Calculations on Sr2NiNbO6 [#87] with r2SCAN yield a crystallographic density Dx of 5.86 g/cc, a signed distance to the hull of all other phases (positive above) of 4 meV atom⁻¹, an atomization energy per atom of 5.84 eV/atom and a D(EF) of 0.10 per eV per atom.
With r2SCAN, we obtain for Sc3ReO [#12] a formation energy of -1.38 eV/atom.
Calculations on the neutral Au vacancy in BaSrAuSi3 [#69] with r2SCAN yield a change in net spin moment caused by a single vacancy of 0.00 Bohr magnetons.
With r2SCAN, we obtain for a (1 1 0) slab of Zr5Se4 [#87] a ΔE_H* (r2SCAN) of -0.55 eV.
Calculations on Cs4OsO4 [#12] with r2SCAN yield a B0 of 27 GPa.
Calculations on CaMn(C3H2O4)2·4H2O [#15] with r²SCAN+U+rVV10 (remark: the magnetic order is undecided) yield a largest atomic magnetic moment of 4.26 Bohr magnetons, a μ0M of 0.20 T and an energy gain of the FM state over the most stable alternative spin configuration of 0.0 meV per magnetic atom.
With r²SCAN+rVV10, we obtain for LaAg4Cd8 [I4/mmm] an average volume per atom of 20.7 A^3/atom.
Calculations on BaLaN4 [#5] with r2SCAN yield a net magnetic moment μ of 0.00 μB/atom.